Sc6SiGeC2 (Fm-3m), +1.6% biaxial strain in the (001) plane | SevenNet-0 (machine-learned potential) (remark: without LO-TO splitting) | highest optical phonon frequency at Γ: 610 1/cm
rhombohedral RbYSTe (#160), same cell size and shape as CsYSTe | HISS (remark: without LO-TO splitting) | highest optical phonon frequency at Γ: 238 1/cm